First-principles data

According to rev-vdW-DF2//r²SCAN+rVV10, the reaction Hf(NMe2)4 → Hf(NMe2)3* + NMe2* (Hf(NMe2)4 = tetrakis(dimethylamido)hafnium) at a full inhibitor layer of 1-octanethiol (bound by OctSH → C8H17S* + ½ H2; 6.1 per nm²) on bare W(110) (1.48 nm² cell) (remark: not checked against measurements; from a constrained structure, not a true saddle; the inhibitors move aside, over an unknown barrier) has a ΔETS (vs. separated reactants) of 14.96 eV, an ETS − EIS, with the adsorbed state as initial state (IS) of 15.40 eV and a ΔETS, inhibited minus uninhibited surface, each at its best site of 17.96 eV.
According to r²SCAN+rVV10, the reaction NiCp2 → Ni(C5H5)* + C5H5* (NiCp2 = bis(cyclopentadienyl)nickel) at a full inhibitor layer of butanethiol (bound by BuSH → C4H9S* + ½ H2; 5.6 per nm²), less one molecule per cell, on bare TiN(100) (1.78 nm² cell) (remark: not checked against measurements; from a constrained structure, not a true saddle; the inhibitors move aside, over an unknown barrier; the reference layer relaxed to a lower form) has a ΔETS (vs. separated reactants) of 3.84 eV, an ETS − EIS, with the adsorbed state as initial state (IS) of 4.33 eV and a ΔETS, inhibited minus uninhibited surface, each at its best site of 5.23 eV.
At the optB88-vdW//r²SCAN+rVV10 level, the reaction [C2H3O2]* + HfCp(OMe)3 → OMe* + [C2H3O2]Hf(C5H5)(OMe)2* (HfCp(OMe)3 = (cyclopentadienyl)trimethoxohafnium) at a full inhibitor layer of acetic acid (bound by AcOH + OH* → C2H3O2* + H2O; 6.7 per nm²), less one molecule per cell, on a-HfO₂ with a surface OH coverage of 6.7 per nm² (1.19 nm² cell) (remark: not checked against measurements; a higher saddle may lie on the way; an unconfirmed saddle; one patch of a glass that a learned potential made) shows a ΔETS (vs. separated reactants) of 0.19 eV and an ETS − EIS, with the adsorbed state as initial state (IS) of 1.16 eV.
According to rev-vdW-DF2//r²SCAN+rVV10, the reaction O-H* + Mo(NMe2)4 → O-Mo(NMe2)3* + HNMe2 (Mo(NMe2)4 = tetrakis(dimethylamido)molybdenum) at a full inhibitor layer of bis(dimethylamino)dimethylsilane (bound by SiMe2(NMe2)2 + H* → SiC4H12N* + C2H7N; 2.1 per nm²), less one molecule per cell, on a-SiO₂ with a surface OH coverage of 4.1 per nm² (1.45 nm² cell) (remark: not checked against measurements; one patch of a glass that a learned potential made; the reference layer relaxed to a lower form; the slab has a lower form) has a ΔETS (vs. separated reactants) of -0.08 eV, an ETS − EIS, with the adsorbed state as initial state (IS) of 0.57 eV, a reaction energy with the products still adsorbed, referenced to the separated reactants of -0.80 eV and an energy of the separated products relative to the separated reactants of -0.49 eV.
According to r²SCAN+rVV10, the reaction Ru(tmm)(CO)3 → Ru(tmm)(CO)2* + CO* (Ru(tmm)(CO)3 = tricarbonyl(trimethylenemethane)ruthenium) at a full inhibitor layer of p-toluidine (bound by toluidine → C7H8N* + ½ H2; 1.9 per nm²) on bare (0001) face of ruthenium (1.57 nm² cell) (remark: not checked against measurements; from a constrained structure, not a true saddle; the inhibitors move aside, over an unknown barrier; the top may be a constrained point on the way into the layer) has a ΔETS (vs. separated reactants) of 0.73 eV and a ΔETS, inhibited minus uninhibited surface, each at its best site of 4.67 eV.
According to rev-vdW-DF2//r²SCAN+rVV10, the reaction C2F3O2* + H2O → CF3COOH + OH* at a full inhibitor layer of CF3COOH (bound by CF3COOH → C2O2F3* + ½ H2; 6.1 per nm²) on bare (111) face of copper (1.48 nm² cell) (remark: r2SCAN+rVV10 missed its lab check on layers' densities and losses) has a ΔETS (vs. separated reactants) of -0.01 eV, a reaction energy with the products still adsorbed, referenced to the separated reactants of -0.29 eV, an energy of the separated products relative to the separated reactants of 0.42 eV and a by-product desorption energy of 0.71 eV.